Computed values

## MgGaAlO4 (Imma, No. 74), Sb substituting for Mg (SbMg), 1 out of 4
DFT-PBEsol results
net spin moment of the cell: 0.958 μB
largest spin moment on one atom: 0.244 μB

## YAlN2 (P3m1, No. 156), C substituting for N (CN) (site 6 of 6), with 16.7% carbon
DFT-PBE results
net spin moment of the cell: 0.951 μB
largest spin moment on one atom: 0.417 μB

## ZrTi3O8 (C222), Ta substituting for Ti (site 1 of 2), 1 in 9
mBJ results
net spin moment of the cell: 0.991 μB
largest spin moment on one atom: 0.206 μB

## InAl4N5 (R-3m), neutral N interstitial, 40-atom cell
DFT (r2SCAN) results
net spin moment of the cell: 1 μB
largest spin moment on one atom: 0.237 μB

## Si2GeN4 (P21/m, No. 11), C substituting for N (CN) (site 2 of 4), 1 out of 16
RPBE results
net spin moment of the cell: 1 μB
largest spin moment on one atom: 0.725 μB

## grattarolaite (Fe3PO7), Cl substituting for O (ClO) (1-fold site), 1 out of 21
DFT (r2SCAN) results
remark: not the ground state
net spin moment of the cell: 44 μB
largest spin moment on one atom: 4.127 μB

## Al2InN3 (Cmc21, No. 36), neutral In vacancy (VIn), 48-atom simulation cell
DFT-PBE results
net spin moment of the cell: 3 μB
largest spin moment on one atom: 0.444 μB

## ScAl5N6 (Cm, No. 8), Si substituting for N (SiN) (site 5 of 6), 1 out of 18
revTPSS results
net spin moment of the cell: 1 μB
largest spin moment on one atom: 0.203 μB